Computed values

| Formula | Space group | Functional | Result |
|---|---|---|---|
| orthorhombic LiAgScAlSe4 | Aem2, orthorhombic | r2SCAN | volume per atom 25.4 Å^3/atom |
| tetragonal LaVNO | P4/mmm, tetragonal | PBEsol+DMFT | maximum long-time d-shell magnetic moment in the paramagnetic phase 2.885 μB; instantaneous d-shell moment (maximum over sites) 2.970 μB |
| Hg2Cd3SSe4 | R3m | PET-MAD-S 1.6 (machine-learned potential) | arithmetic mean of the Voigt and Reuss shear moduli 14.61 GPa; Young's modulus (Voigt–Reuss–Hill average) 39.85 GPa; elastic stiffness constant C11 73.30 GPa; elastic stiffness constant C12 39.33 GPa; elastic stiffness constant C13 33.77 GPa; elastic stiffness constant C33 78.55 GPa |
| monoclinic Co3PdNi4 | C2/m, monoclinic | SevenNet-0 (machine-learned potential) | arithmetic mean of the Voigt and Reuss shear moduli 63.34 GPa; Young's modulus (Voigt–Reuss–Hill average) 172.6 GPa; Poisson's ratio νH in the Hill approximation 0.363; longitudinal sound velocity vl (polycrystalline) 5.598 km/s; transverse sound velocity vt of the polycrystalline aggregate 2.599 km/s; Debye temperature derived from elastic moduli 386.4 K |